First-principles data

According to ωB97M-V/SMD//B3LYP-D4 with no outer waters, the conversion of [TaO(OH)$_3$(H$_2$O)$_2$] to [Ta(C$_7$H$_5$O$_2$)(OH)$_4$(H$_2$O)] in water with uptake of C$_7$H$_6$O$_2$ and release of H$_2$O (ligand, in any protonation state: benzoate) (remark: not checked against measurements, and ωB97M-V/SMD's mean absolute error on binding constants is 8.1 log units) has a log10 of the equilibrium constant at 25 °C of 4.8 and a standard Gibbs energy of reaction at 25 °C of -27.3 kJ/mol.
According to r²SCAN-D4/SMD//B3LYP-D4 with 12 explicit outer waters, the aqueous equilibrium [NbO(OH)4(H2O)]⁻ + C6H6O2 ⇌ [NbO(C6H4O2)(OH)2(H2O)]⁻ + 2 H2O (ligand, in any protonation state: catecholate) (remark: not checked against measurements, and ωB97M-V/SMD's mean absolute error on binding constants is 1.8 log units) has a log10 of the equilibrium constant at 25 °C of 8.2.
At the DLPNO-CCSD(T)/CBS//B3LYP-D4 plus ωB97M-V/SMD solvation with no outer waters level, the conversion of [Ge(OH)$_4$] to [Ge(C$_2$H$_5$O$_2$)(OH)$_3$] in water with uptake of C$_2$H$_6$O$_2$ and release of H$_2$O (ligand, in any protonation state: ethylene glycol) (remark: not checked against measurements, and ωB97M-V/SMD's mean absolute error on binding constants is 8.1 log units) shows a log10 of the equilibrium constant at 25 °C of -1.8.
At the PBE0-D3(BJ)/SMD//B3LYP-D4 with 12 explicit outer waters level, the aqueous conversion of [Zr(OH)$_4$(H$_2$O)$_2$] and C$_{10}$H$_{16}$N$_2$O$_8$ into [Zr(C$_{10}$H$_{12}$N$_2$O$_8$)(H$_2$O)$_2$] with elimination of 4 H$_2$O (ligand, in any protonation state: ethylenediaminetetraacetate) (remark: not checked against measurements, and ωB97M-V/SMD's mean absolute error on binding constants is 1.8 log units) shows a log10 of the equilibrium constant at 25 °C of 28.5.
According to r²SCAN-D4/SMD//B3LYP-D4 with no outer waters and a literature proton hydration energy, the aqueous equilibrium [Hf(OH)2(H2O)6]²⁺ + HSO4⁻ + H⁺ ⇌ [Hf(SO4)(H2O)7]²⁺ + H2O (ligand, in any protonation state: sulfate) (remark: not checked against measurements, and ωB97M-V/SMD's mean absolute error on binding constants is 8.1 log units) has a log10 of the equilibrium constant at 25 °C of 4.1.
According to LC-ωPBE-D3(BJ)/SMD//B3LYP-D4 with no outer waters, the aqueous complexation reaction [Hf(OH)$_2$(H$_2$O)$_6$]2+ + NH$_3$ = [Hf(NH$_3$)(OH)$_2$(H$_2$O)$_5$]2+ + H$_2$O (remark: not checked against measurements, and ωB97M-V/SMD's mean absolute error on binding constants is 8.1 log units) has a log10 of the equilibrium constant at 25 °C of 3.7.
According to ωB97M-V/SMD//B3LYP-D4 with 12 explicit outer waters plus a DLPNO-CCSD(T) correction found without them, the aqueous equilibrium [VO2(H2O)4]⁺ + C2H5NO2 ⇌ [VO(C2H5NO2)(OH)2(H2O)2]⁺ + H2O (ligand, in any protonation state: glycinate) (remark: not checked against measurements, and ωB97M-V/SMD's mean absolute error on binding constants is 1.8 log units) has a log10 of the equilibrium constant at 25 °C of -4.5.
At the r²SCAN-D4/SMD//B3LYP-D4 with no outer waters and a literature proton hydration energy level, the aqueous equilibrium [MoOCl(OH)2(H2O)2] + Cl⁻ + H⁺ ⇌ [MoOCl2(OH)(H2O)2] + H2O (remark: not checked against measurements, and ωB97M-V/SMD's mean absolute error on binding constants is 8.1 log units) shows a log10 of the equilibrium constant at 25 °C of 6.3.
According to r²SCAN-D4/SMD//B3LYP-D4 with 12 explicit outer waters, the formation of [Hf(NCS)(OH)$_3$(H$_2$O)$_2$] from [Hf(OH)$_4$(H$_2$O)$_2$], NCS⁻ and H⁺ in aqueous solution with release of H$_2$O (ligand, in any protonation state: thiocyanate) (remark: not checked against measurements, and ωB97M-V/SMD's mean absolute error on binding constants is 1.8 log units) has a log10 of the equilibrium constant at 25 °C of 5.7.
At the DLPNO-CCSD(T)/CBS//B3LYP-D4 plus ωB97M-V/SMD solvation with no outer waters level, the conversion of [Si(OH)$_4$] to [SiF(OH)$_3$] in water with uptake of HF and release of H$_2$O (remark: not checked against measurements, and ωB97M-V/SMD's mean absolute error on binding constants is 8.1 log units) shows a log10 of the equilibrium constant at 25 °C of 6.7.
At the DLPNO-CCSD(T)/CBS//B3LYP-D4 plus ωB97M-V/SMD solvation with no outer waters level, the aqueous equilibrium [TeOF(OH)4]⁻ + HF ⇌ [TeOF2(OH)3]⁻ + H2O (remark: not checked against measurements, and ωB97M-V/SMD's mean absolute error on binding constants is 8.1 log units) shows a log10 of the equilibrium constant at 25 °C of 4.1.
At the ωB97M-V/SMD//B3LYP-D4 with 12 explicit outer waters plus a DLPNO-CCSD(T) correction found without them level, the conversion of [Zr(OH)$_4$(H$_2$O)$_2$] to [Zr(CHO$_2$)(OH)$_3$(H$_2$O)$_2$] in water with uptake of CH$_2$O$_2$ and release of H$_2$O (ligand, in any protonation state: formate) (remark: not checked against measurements, and ωB97M-V/SMD's mean absolute error on binding constants is 1.8 log units) shows a log10 of the equilibrium constant at 25 °C of 4.7.
At the PBE0-D3(BJ)/SMD//B3LYP-D4 with no outer waters level, the solution-phase reaction H$_4$SiO$_4$ + [SiO(H$_2$SiO$_4$)(OH)$_2$]²⁻ → H$_2$O + [SiO(H$_2$SiO$_4$)(H$_3$SiO$_4$)(OH)]²⁻ (solvent: water) (ligand, in any protonation state: silicate) (remark: not checked against measurements, and ωB97M-V/SMD's mean absolute error on binding constants is 8.1 log units) shows a log10 of the equilibrium constant at 25 °C of 7.9.
According to ωB97M-V/SMD//B3LYP-D4 with 12 explicit outer waters plus a DLPNO-CCSD(T) correction found without them, the solution-phase reaction C$_2$H$_5$NO$_2$ + [SiO$_2$(OH)$_2$]²⁻ → H$_2$O + [SiO(C$_2$H$_3$NO$_2$)(OH)$_2$]²⁻ (solvent: water) (ligand, in any protonation state: acetohydroxamate) (remark: not checked against measurements, and ωB97M-V/SMD's mean absolute error on binding constants is 1.8 log units) has a log10 of the equilibrium constant at 25 °C of 1.5.
At the LC-ωPBE-D3(BJ)/SMD//B3LYP-D4 with no outer waters level, the aqueous equilibrium [NbO(OH)4(H2O)]⁻ + C6H8O7 ⇌ [Nb(C6H5O7)(OH)3]⁻ + 3 H2O (ligand, in any protonation state: citrate) (remark: not checked against measurements, and ωB97M-V/SMD's mean absolute error on binding constants is 8.1 log units) shows a log10 of the equilibrium constant at 25 °C of 19.1.
At the r²SCAN-D4/SMD//B3LYP-D4 with no outer waters level, the conversion of [Sn(OH)$_4$(H$_2$O)$_2$] to [Sn(NH$_3$)(OH)$_4$(H$_2$O)] in water with uptake of NH$_3$ and release of H$_2$O (remark: not checked against measurements, and ωB97M-V/SMD's mean absolute error on binding constants is 8.1 log units) shows a log10 of the equilibrium constant at 25 °C of 5.6.